Calculated properties

Ru2CuAl3 (P4/mmm) by PET-MAD-S 1.6 (machine-learned potential) => bulk elastic modulus 168 GPa
Hf2Mo3Ge4 (P2_1/c) by DFT (PBEsol) => bulk elastic modulus 187 GPa
Co4P4Te3Se (Pc) by DFT (PBEsol) => bulk elastic modulus 138 GPa
ordered Hf0.5Zr2.5C2 (C2/m) by DFT (PBEsol) => bulk elastic modulus 168 GPa
ordered CdSnP0.5Sb1.5 (C2) by DFT (PBEsol) => bulk elastic modulus 47 GPa
CaPdAg (Imma) by PET-OMat-S (machine-learned potential) => bulk elastic modulus 74 GPa
CdCo2F6 (P-31m) by DFT (PBEsol) => bulk elastic modulus 90 GPa
HfMoSb (I4/mmm) by DFT (PBEsol) => bulk elastic modulus 110 GPa
ordered Sc2Te0.25Se0.75 (Amm2) by PET-OMat-S (machine-learned potential) => bulk elastic modulus 74 GPa
Bi2TeSe2 (Cm) by r2SCAN+D3(BJ) => bulk elastic modulus 30 GPa
Na2CdBrCl3 (Amm2) by DFT (PBEsol) => bulk elastic modulus 18 GPa
ordered Mg0.5Cd0.5Te (I-42d) by r2SCAN meta-GGA => bulk elastic modulus 39 GPa
HgZn4S3Se2 (Imm2) by PET-MAD-S 1.6+D3(BJ) (machine-learned potential) => bulk elastic modulus 68 GPa
Cd2ZnS2Te (Cm) by PET-OMat-S (machine-learned potential) => bulk elastic modulus 48 GPa
Al5InN5As (Cm) by MACE-MPA-0 (machine-learned potential) => bulk elastic modulus 154 GPa
Mg6NiO8 (Fm-3m) by DFT (PBEsol) => bulk elastic modulus 147 GPa